Co (space group P6_3/mmc, No. 194), cleavage along a (0001) plane doped with Cd at Co sites, 1 Cd per 4 primitive in-plane unit cells (planar density 4.78 × 10¹⁴ cm⁻²), electrically neutral cell, fracture plane between layers initially 1.98 Å apart by DFT-PBEsol (remark: not checked against measurements) -> relaxed cleavage energy (sum over both faces) 3.46 J/m^2